RuIrPtNiAl4 (space group Pmmm) was studied in PBEsol, where its mean bond length at the Ir site for 14-fold coordination equals 2.757 Å.